{"formula": "Y₃Ni₂AuIn₃", "sg": "P31m", "case": "neutral nickel-site vacancy, 27 atoms per supercell, pure elements as reference", "xc": "HSE06", "remark": "doubtful: it includes the strain energy of another functional's geometry", "formation energy [eV]": 1.29}
{"formula": "AlSi2O6", "sg": "C222", "case": "neutral Al vacancy, 36-atom cell, from the pure elements", "xc": "r2SCAN", "formation energy [eV]": 16.22}
{"formula": "Sr₅Cu₃", "sg": "Fmmm", "case": "neutral strontium-site vacancy (4-fold site), 32-atom cell, Cu-rich growth conditions", "xc": "SOGGA11", "remark": "doubtful: it includes the strain energy of another functional's geometry", "formation energy [eV]": -0.29}
{"formula": "ZrNiCuAl", "sg": "P3̄m1", "case": "neutral nickel-site vacancy, 32 atoms per supercell, pure elements as reference", "xc": "HSE06", "remark": "doubtful: it includes the strain energy of another functional's geometry", "formation energy [eV]": 1.97}
{"formula": "In₄Al₂N₅As", "sg": "Cm", "case": "neutral arsenic antisite on the indium site (site 3 of 4), 36 atoms per supercell, pure elements as reference", "xc": "r2SCAN+rVV10", "formation energy [eV]": 2.02}
{"formula": "Cd₃ZnSe₂Te₂", "sg": "Pm", "case": "neutral tellurium-site vacancy (next to 2 Cd and 2 Zn), 32 atoms per supercell, pure elements as reference", "xc": "r2SCAN+D3(BJ)-ATM", "remark": "doubtful: it includes the strain energy of another functional's geometry", "formation energy [eV]": 2.99}
{"formula": "FePO₄", "sg": "P1̄", "case": "neutral oxygen-site vacancy (site 3 of 4), 36 atoms per supercell, pure elements as reference", "xc": "HSE06", "remark": "doubtful: it includes the strain energy of another functional's geometry", "formation energy [eV]": 4.42}
{"formula": "LaPdGa₂Al₄", "sg": "P4/mmm", "case": "neutral gallium antisite on the aluminum site, 32 atoms per supercell, pure elements as reference", "xc": "PET-OMat-S (machine-learned potential)", "formation energy [eV]": 0.17}